{"formula": "tetragonal CoLaAs2", "sg": "P4/nmm, no. 129", "xc": "DFT (r2SCAN)", "net magnetization [μ_B/atom]": 0.00}
{"formula": "NaCoGaF6", "sg": "P-31c", "xc": "r²SCAN+U", "density-of-states mass of conduction electrons [m₀]": 5.4, "N_c at 300 K [cm^-3]": 3.2e+20, "energy separation to the next conduction band of the same spin [eV]": 0.00, "energy of the opposite-spin conduction band minimum above the CBM [eV]": 0.45, "m_dh* [m₀]": 29, "effective density of states in the valence band at 300 K [cm^-3]": 3.9e+21}
{"formula": "YZnGa", "sg": "Immm", "xc": "DFT (r2SCAN)", "position of the reflectivity dip [nm]": 520, "R_min at the reflectivity dip [%]": 39}
{"formula": "Ba2AuIn", "sg": "P21/m", "xc": "DFT (r2SCAN)", "unscreened free-carrier plasma energy ħω_p [eV]": 1.52, "smallest eigenvalue of the unscreened plasma frequency tensor [eV]": 0.86, "lowest plasmon energy [eV]": 8.51, "quasi-static Q_LSPR (−ε_1/ε_2) at 633 nm": 0.24, "α_s (opaque sample) [%]": 48, "luminous transmittance T_lum for a 10 nm thin film [%]": 41}